DFT results

At the r2SCAN meta-GGA level, a (100)-oriented surface of epsilon-Ag₃Sn (space group Pmmn, No. 59) (4.8 Å film) shows a DOS near EF (about ±0.2 eV) of 0.477 states/eV per atom.

According to LAK, As substituting for Sb (site 1 of 2) in Ca8Sb5Te (space group I-4) (1 in 10) has a DOS near EF (about ±0.4 eV) of 0.453 states/eV per atom.

At the DFT (PBEsol) level, Sr₂Pt₂GaAl (space group Ibam, No. 72) shows a ΘD (elastic) of 172.4 K.

According to rVV10, a neutral Se antisite on the Sn site (site 2 of 2) in TaTi₂Sn₂Se₁₀ (space group P3m1, No. 156) (45-atom cell, from the pure elements) has a ΔEf of 1.18 eV.

According to PBEsol+SOC, LaRhBN (space group P4/nmm) has a DOS near EF (about ±0.4 eV) of 0.215 states/eV per atom.

According to r²SCAN+D3(BJ), a 2D sheet of InSe₂ (space group C2/m, No. 12) (3 layers) has an electron affinity χ of 5.21 eV.

According to HSE06 hybrid DFT, a neutral vacancy on the Na sublattice (site 1 of 3) in Na₃HgF₆ (space group R3, No. 146) (30-atom cell, from the pure elements) (remark: doubtful: it includes the strain energy of another functional's geometry) has a ΔEf of 6.37 eV.

According to r2SCAN meta-GGA, Rb substituting for Cs in Cs₂Sb₂Al₂O₇ (space group P-3m1, No. 164) (1 in 6) has a lattice parameter along the a axis of 5.719 Å, a unit-cell edge length c of 8.882 Å, a ⟨d⟩ from the doped site to its 19 NNs of 3.528 Å and a relative change in volume per atom of -1.029 %.

At the M06-SX level, CaOBr (space group C2/m) shows a theoretical largest spacing between adjacent energy levels near the Fermi level of 5.035 eV and a theoretical energy gap between occupied and unoccupied states of 5.035 eV.

At the DFT (PBEsol) level, MgLuNO (space group P4/mmm, No. 123) shows a Voigt–Reuss–Hill shear modulus of 130.1 GPa, an isotropic Young's modulus in the Voigt–Reuss–Hill (VRH) scheme of 309.7 GPa, a C11 of 326.0 GPa, a C12 of 64.69 GPa, a C13 of 88.54 GPa and a C33 of 370.9 GPa.

At the DFT-LDA level, a (010)-oriented surface of PbCd₃Se₂Te₂ (space group Amm2, No. 38) (5.0 Å film) (remark: doubtful: it includes the strain energy of another functional's geometry) shows a surface energy per unit area of 0.42 J m⁻².

According to mBEEF, YCuBi₂ (space group P4/nmm, No. 129) (remark: doubtful: it includes the strain energy of another functional's geometry) has a ΔEf of -0.51 eV atom⁻¹.